We ran r²SCAN+U on monoclinic CsCoCrF6 (space group C2/m, #12) and found that its occupation n_5p per Cs atom is 6.0, its centre of gravity of the occupied Cs 5p states with respect to the top of the valence band is -7.05 eV, its occupation n_3d per Co atom is 7.1, its centre of gravity of the occupied Co 3d states with respect to the top of the valence band is -2.15 eV, its occupation n_3d per Cr atom is 3.8 and its centre of gravity of the occupied Cr 3d states with respect to the top of the valence band is -2.81 eV. We ran r²SCAN+rVV10 on stannite-type Cu2CdGeTe4 and found that its occupation n_3d per Cu atom is 9.8, its centre of gravity of the occupied Cu 3d states with respect to the top of the valence band is -2.45 eV, its occupation n_4d per Cd atom is 10, its centre of gravity of the occupied Cd 4d states with respect to the top of the valence band is -9.11 eV, its occupation n_4s per Ge atom is 1.5 and its centre of gravity of the occupied Ge 4s states with respect to the top of the valence band is -9.72 eV. We ran DFT (r2SCAN) on rhombohedral Y4MgIn2 (space group R-3m, #166) and found that its occupation n_4d per Y atom is 2.1, its Y 4d-band center vs. E_F (occupied states) is -1.49 eV, its occupation n_5s per In atom is 1.2, its In 5s-band center vs. E_F (occupied states) is -5.97 eV, its occupation n_5p per In atom is 2.8 and its In 5p-band center vs. E_F (occupied states) is -1.85 eV. We ran DFT (r2SCAN) on Sc4IrAu2 (space group R-3m) and found that its occupation n_3d per Sc atom is 1.8, its Sc 3d-band center vs. E_F (occupied states) is -2.44 eV, its occupation n_5d per Ir atom is 8.1, its Ir 5d-band center vs. E_F (occupied states) is -2.91 eV, its occupation n_5d per Au atom is 9.5 and its Au 5d-band center vs. E_F (occupied states) is -5.69 eV. We ran DFT (r2SCAN) on tetragonal MgGa6Al (space group P4/mmm, #123) and found that its occupation n_4s per Ga atom is 1.1, its Ga 4s-band center vs. E_F (occupied states) is -6.33 eV, its occupation n_4p per Ga atom is 2.2, its Ga 4p-band center vs. E_F (occupied states) is -3.98 eV, its occupation n_3p per Al atom is 2.0 and its Al 3p-band center vs. E_F (occupied states) is -4.28 eV. When monoclinic MnPd12Au5 (space group C2/m, #12) is calculated with DFT (r2SCAN), the occupation n_3d per Mn atom is 5.4, the Mn 3d-band center vs. E_F (occupied states) is -2.84 eV, the occupation n_4d per Pd atom is 9.4, the Pd 4d-band center vs. E_F (occupied states) is -2.21 eV, the occupation n_5d per Au atom is 9.7 and the Au 5d-band center vs. E_F (occupied states) is -4.04 eV. When Y2NiRhB2N2 (space group P-4m2) is calculated with DFT (r2SCAN), the occupation n_4d per Y atom is 1.6, the Y 4d-band center vs. E_F (occupied states) is -4.09 eV, the occupation n_3d per Ni atom is 8.8, the Ni 3d-band center vs. E_F (occupied states) is -2.53 eV, the occupation n_4d per Rh atom is 8.2 and the Rh 4d-band center vs. E_F (occupied states) is -3.80 eV. We ran DFT (r2SCAN) on tetragonal Sr2Pt4InSn3 (space group P-4m2, #115) and found that its occupation n_5s per Sn atom is 1.5, its Sn 5s-band center vs. E_F (occupied states) is -7.79 eV, its occupation n_5p per Sn atom is 2.9 and its Sn 5p-band center vs. E_F (occupied states) is -3.32 eV. We ran DFT (r2SCAN) on monoclinic Ba4CeRh3O12 (space group C2/m, #12) and found that its occupation n_4d per Rh atom is 7.0, its Rh 4d-band center vs. E_F (occupied states) is -3.65 eV, its occupation n_2p per O atom is 4.9 and its O 2p-band center vs. E_F (occupied states) is -3.08 eV. When triclinic Mn3Fe2Sn(PO4)6 (space group P1, #1) is calculated with r²SCAN+U, the occupation n_5p per Sn atom is 0.9, the centre of gravity of the occupied Sn 5p states with respect to the top of the valence band is -7.02 eV, the occupation n_3p per P atom is 1.0, the centre of gravity of the occupied P 3p states with respect to the top of the valence band is -6.27 eV, the occupation n_2p per O atom is 5.1 and the centre of gravity of the occupied O 2p states with respect to the top of the valence band is -4.08 eV. When rhombohedral Cd2ScPaO6 (space group R3, #146) is calculated with DFT (r2SCAN), the occupation n_4d per Cd atom is 9.9, the centre of gravity of the occupied Cd 4d states with respect to the top of the valence band is -6.41 eV, the occupation n_3d per Sc atom is 1.2, the centre of gravity of the occupied Sc 3d states with respect to the top of the valence band is -2.36 eV, the occupation n_6d per Pa atom is 1.7 and the centre of gravity of the occupied Pa 6d states with respect to the top of the valence band is -3.05 eV. When monoclinic Mg7Ga2Al2 (space group C2/m, #12) is calculated with DFT (r2SCAN), the occupation n_4s per Ga atom is 1.5, the Ga 4s-band center vs. E_F (occupied states) is -6.26 eV, the occupation n_4p per Ga atom is 3.2, the Ga 4p-band center vs. E_F (occupied states) is -3.16 eV, the occupation n_3p per Al atom is 2.8 and the Al 3p-band center vs. E_F (occupied states) is -3.17 eV. We ran r²SCAN+U on orthorhombic RaNiF4 (space group Cmc21, #36) and found that its occupation n_3d per Ni atom is 8.1, its centre of gravity of the occupied Ni 3d states with respect to the top of the valence band is -1.58 eV, its occupation n_2p per F atom is 5.8 and its centre of gravity of the occupied F 2p states with respect to the top of the valence band is -2.46 eV. We ran r²SCAN+rVV10 on monoclinic C3H4CuN3S (space group P21/c, #14) and found that its occupation n_1s per H atom is 0.6, its centre of gravity of the occupied H 1s states with respect to the top of the valence band is -7.68 eV, its occupation n_3p per S atom is 4.5 and its centre of gravity of the occupied S 3p states with respect to the top of the valence band is -3.92 eV. When orthorhombic ErPtAl (space group Pnma, #62) is calculated with DFT (r2SCAN), the occupation n_5d per Er atom is 2.1, the Er 5d-band center vs. E_F (occupied states) is -2.99 eV, the occupation n_5d per Pt atom is 9.0, the Pt 5d-band center vs. E_F (occupied states) is -4.11 eV, the occupation n_3p per Al atom is 2.3 and the Al 3p-band center vs. E_F (occupied states) is -3.28 eV. We ran DFT (r2SCAN) on tetragonal Fe2CuGa (space group P4/mmm, #123) and found that its occupation n_3d per Fe atom is 6.8, its Fe 3d-band center vs. E_F (occupied states) is -2.72 eV, its occupation n_3d per Cu atom is 9.7, its Cu 3d-band center vs. E_F (occupied states) is -3.57 eV, its occupation n_4s per Ga atom is 1.3 and its Ga 4s-band center vs. E_F (occupied states) is -7.37 eV.